First-principles data

[PBE+D3] BiSbTe3 in P2/m, free-standing 2D crystal, 2L (remark: doubtful: it includes the strain energy of another functional's geometry): cleavage energy = 0.3 J m⁻²
[LDA] α-Ta2C: density of states within about 0.2 eV of the Fermi energy = 0.240 states/eV per atom, mean magnitude of the group velocity on the Fermi surface = 4.229 10⁵ m/s